Computed values

r2SCAN+U run on monoclinic LiFeP2O7 (P21/m, No. 11) finished: net magnetic moment μ = 0.0 μ_B/atom
r2SCAN+rVV10 run on orthorhombic Y2ZnAs2Se (Pnma, No. 62) finished: calculated E_g^dir = 0.07 eV
hybrid DFT (HSE06) run on ZnIn2P2Te (Imm2) finished: calculated E_g = 1.6 eV
DFT (r2SCAN) run on Ta2PtSn3 (P3m1) finished: net magnetic moment μ = 0.0 μ_B/atom
diffusion Monte Carlo on cohesion (with LDA's fixed nodes) run on takedaite (Ca3(BO3)2) finished: DMC atomization energy per atom = 6.27 eV per atom
r2SCAN+rVV10 run on monoclinic Si4ON5H (Cm, No. 8) finished: ΔH_f = -1.5 eV per atom
DFT (r2SCAN) run on Y2Ga3Ge4 (C2/m), no spin finished: atomic volume = 20 Å³ per atom
DFT (r2SCAN) run on monoclinic AgGeF3 (C2/m, No. 12) finished: theoretical density = 4.69 g/cm3, atomisation energy per atom = 3.78 eV per atom
DFT (r2SCAN) run on monoclinic SiO (P21, No. 4) finished: ΔH_f = -2.2 eV per atom [experimental value: SiO (amorphous): formation enthalpy = -103 kcal/mol]
r2SCAN+U run on NiGeWO6 (P1) (remark: the magnetic order is undecided) finished: net magnetic moment μ = 0.2 μ_B/atom
r2SCAN+U run on monoclinic TiVO4 (C2/m, No. 12) finished: theoretical density = 3.84 g/cm3, energy above the convex hull of competing phases = 5 meV per atom
r2SCAN+rVV10 run on orthorhombic CuAu2GeP2 (Cmmm, No. 65) finished: atomic volume = 18 Å³ per atom
DFT (r2SCAN) run on monoclinic Nd2MgSnO6 (P21/c, No. 14) finished: shear modulus = 79 GPa, Young's modulus E = 204 GPa
r2SCAN+D4 run on monoclinic NbVSe6 (P21/m, No. 11) finished: largest atomic magnetic moment = 0.93 μB, J_s = 0.00 T, modulus of the electron spin polarization P(E_F) = 0.00 %, energetic preference for ferromagnetism over the lowest-lying alternative ordering = -37 meV per magnetic atom
DFT-PBEsol run on Hf5Ni7Cu5Al3 (R3m) finished: theoretical density = 10.37 g/cm3, energy above the convex hull of competing phases = 55 meV per atom, DOS at the Fermi level = 0.55 per eV per atom
r2SCAN+rVV10 fit to orders run on orthorhombic CrSeAt (Pmmn, No. 59) finished: magnon bandwidth from energy mapping = 92 meV, Weiss constant from a fit to ordered spin states = 381 K, MFA critical temperature from a fit to different magnetic orderings = 381 K
hybrid DFT (HSE06) run on layered alpha-LiAlO2 finished: calculated E_g^dir = 8.53 eV
DFT-PBEsol run on cubic Mn2NbAl (Fm-3m, No. 225), (110) surface finished: surface energy per unit area = 2.6 J m-2
hybrid DFT (HSE06) run on cubic CsTlGe2Te3 (P213, No. 198) finished: calculated E_g = 1.7 eV
DFT (r2SCAN) run on orthorhombic Ba2PF (Pnma, No. 62) finished: ΔH_f = -2.3 eV per atom
r2SCAN+U+rVV10 run on tetragonal CsMo2Br7 (I41/amd, No. 141) finished: maximum spin polarization of the current over all directions = 0.00 %, maximum altermagnetic splitting ΔE_max = 0.00 eV, average altermagnetic (AM) splitting of opposite-spin bands = 0.000 eV, E(lowest non-altermagnetic order) − E(lowest altermagnetic order) = -4.6 meV per magnetic atom
DFT (r2SCAN) run on tetragonal LaWN2 (P4/mmm, No. 123) finished: net magnetic moment μ = 0.0 μ_B/atom
r2SCAN+U run on monoclinic Mg6MnV2O9 (C2/m, No. 12) finished: theoretical density = 4.27 g/cm3, energy above the convex hull of competing phases = 26 meV per atom
r2SCAN+rVV10 run on rhombohedral Ca2RuO3(OH)3 (R3, No. 146) finished: net magnetic moment μ = 0.0 μ_B/atom